According to r2SCAN+rVV10, CaBi2Se4 [Cmcm] has an electron effective mass of 0.22 m0.
At the r2SCAN level, orthorhombic Ra2NpN3 [#67] shows an electron effective mass of 2.50 m0.
At the r2SCAN level, Ba3YIrO6 [R-3c] shows an electron effective mass of 1.20 m0.
According to r2SCAN, triclinic Cs4ZnGe2O7 [#2] has an electron effective mass of 0.45 m0.
According to r2SCAN+U, Ba2LuCrO6 [Fm-3m] has an electron effective mass of 2.50 m0.
At the r2SCAN level, Ag2HgGeS4 [I-42m] shows an electron effective mass of 0.13 m0.
According to r2SCAN+rVV10, monoclinic C11H17N3O3 [#7] has an electron effective mass of 7.70 m0.
According to r2SCAN, orthorhombic La3ScS6 [#58] has an electron effective mass of 0.56 m0.